Simulation summary

Q: What does PBEsol give for tetrataenite (NiFe)?
A: The lattice constant a is 2.467 angstrom, the unit cell dimension c is 3.534 angstrom, the ρ is 8.846 g/cm^3, the average distance from each atom to its closest neighbor is 2.467 angstrom, the shortest Ni–neighbor distance in the first coordination shell is 2.467 angstrom and the maximum distance from Ni to its first-shell neighbors is 2.483 angstrom.
Experimentally, NiFe (P4/mmm) has a = 2.533, c = 3.582 Å (tetrataenite, tetraauricupride type, primitive tetragonal cell, Z=1). Experimentally, NiFe (tetrataenite, P4/mmm) has a density of 8.275 g/cm³ (calculated from cell).

Task: estimate the PBEsol result for hexagonal NpAlGa [P6/mmm] ((0001) biaxial strain, ε = +1.2%).
Answer: ε_zz (z normal to the (0001) plane) -0.947 %

Q: What does DD-r²SCANH give for rhombohedral La2GeBr2 [R-3m] (in the La2SnBr2 lattice)?
A: The calculated minimum direct band gap is 1.447 eV.

Task: estimate the LDA result for Sc2SnSb [Cmcm].
Answer: volume per atom 23.0 Å³/atom